Calculated properties

At the PBE0-D3(BJ)//ωB97X-D3(BJ) level, gaseous PtClF5 (remark: the singlet is spin-contaminated, so the true gap may be twice this; strong spin-orbit coupling is left out) shows an E_S − E_T of 11.7 kJ/mol.
At the HSE06 on r2SCAN geometries level, an O atom (bonded to 3 In and 1 Zn; 2.43 Å from the defect) at an O vacancy (charge 0; the missing O was bonded to 1 In and 3 Zn; nearest metals In at 1.5 Å, Zn at 2.0 Å, Zn at 2.1 Å, Zn at 2.2 Å and Ga at 3.9 Å) in am-InGaZnO4 (remark: such values missed their lab check; a learned potential made the glass) shows a nuclear quadrupole coupling constant C_Q of ¹⁷O of -2.39 MHz.
According to B3LYP-D4/C-PCM, Si-N bond breaking by aqueous N(CH3)4⁺/OH⁻ etchant in the Si nitride model cluster Si(NH2)3-N(SiH3)2 (3 additional explicit water molecules, 1 M preassociated etchant, associative pathway) (remark: this method missed its lab check; ωB97M-V's Si-N barriers are far below those from measured etch rates) has a rise in G at 25 °C evaluated between the same two points as the ωB97M-V barrier of 72.7 kJ/mol.
According to ωB97X-D3(BJ), gaseous SbCl2(OEt)⁻ (doublet, anion of: dichloro(ethoxo)antimony) has a stockholder (Hirshfeld) charge on Sb of 0.25 e, a q_Hirshfeld per Cl atom of -0.47 e, a Hirshfeld charge on the ethoxy ligand of -0.32 e, an unpaired spin population on antimony from Hirshfeld analysis of 0.81, a Hirshfeld spin population on each Cl atom of 0.06 and a Hirshfeld spin population of the ethoxide ligand of 0.06.
According to B2GP-PLYP-D3(BJ)//ωB97X-D3(BJ), the gas-phase dissociative electron attachment e⁻ + Ti(allyl)Cl3 → TiCl3⁻ + allyl (remark: not checked against measurements) has a thermochemical threshold E_th(0 K) of 0.03 eV.
At the DFT-HSE06 level, a substitutional Re dopant (ReC) in cubic diamond (carbon) shows an upper limit of the stable charge-state range of 1 e and a lowest value of q among the stable charge states of -1 e.
At the B2GP-PLYP-D3(BJ)//ωB97X-D3(BJ) level, gaseous Ti(SH)2 (name: bis(sulfanyl)titanium) (remark: not checked against measurements; a ground state's spin is unsure; spin-contaminated) shows an adiabatic electron affinity E_ea of 1.18 eV.
At the transition-state theory on HSE06-D3(BJ)//r2SCAN+rVV10 level, the reaction NH2* + ethanedithiol → C2H5S2* + NH3 (ethanedithiol = 1,2-ethanedithiol) on amorphous Si3N4 with 4.3 NH2 and 4.3 NH per nm² (1.16 nm² cell, gas at 10 Pa) (remark: r2SCAN+rVV10 missed its lab check on sticking probabilities; a higher saddle may lie on the way; its edge-sharing tetrahedra may be unusually reactive; one patch of a glass that a learned potential made; the saddle covers only part of the step; the slab has a lower form) shows a log10 of the net rate per site in s⁻¹ at 150 °C, ignoring competing reactions of -2.8, a log10 of the net rate per site in s⁻¹ at 250 °C, ignoring competing reactions of -2.6, a log10 of the net rate per site in s⁻¹ at 350 °C, ignoring competing reactions of -2.4 and a log10 of the net rate per site in s⁻¹ at 450 °C, ignoring competing reactions of -2.2.
According to HISS, a Cu-on-Hf substitution (CuHf) in monoclinic hafnium(IV) oxide [P2_1/c] (total magnetization (μB): 1 for q = 0, 2 for q = -1, metastable minimum for q = 0) (remark: the same atoms are lower as another defect; may be a broken-symmetry spin state; the spin is unsure; this method missed its lab check) has a (0/-) CTL above the VBM of 1.14 eV and a (0/-) CTL below the CBM of 5.43 eV.
At the ωB97X-D3(BJ) level, gaseous Ni(CO)2(OH2) (name: aquadicarbonylnickel) shows an E_ZPE of 1.102 eV, a harmonic wavenumber of the lowest-frequency vibration of 67 cm^-1 and a highest harmonic frequency of 3947 cm^-1.
At the r2SCAN+rVV10 level, the band of the symmetric B-H stretch of BH2 bonded to Ge and Si (one mode per cell) at the reacting site after the step BH3(g) + H* → BH2* + H2(g) (at a surface Ge atom next to Si) on hydrogen-covered 2×1 silicon (001) surface (in-plane cell area of 2.4 nm²) (remark: the product may have lower forms) shows an average interatomic distance in the bonds that stretch of 1.196 Å and a longitudinal Cartesian force constant between the bonded atoms of 21.7 eV/Å².
At the transition-state theory on rev-vdW-DF2//r2SCAN+rVV10 level, the reaction MoOCl4 → MoCl4* + O* at a full inhibitor layer of butanal (bound by butanal → C4H7O* + ½ H2; 5.9 per nm²) on bare Mo(110) (1.54 nm² cell, gas at 10 Pa) (remark: not checked against measurements; an unconfirmed saddle; each molecule is taken to wait as the bound ion; its electronic state is in doubt; the adsorbed precursor is ionized, so this holds only at about one per cell; with estimated vibrations) shows an Arrhenius activation energy for reaction from the adsorbed state (400 °C) of 2.34 eV, a lg(k/s⁻¹) for the reaction starting from the adsorbed state, 400 °C of -5.3 and a log10 of the site-normalised forward rate (s⁻¹) at 400 °C, reverse step neglected of -6.4.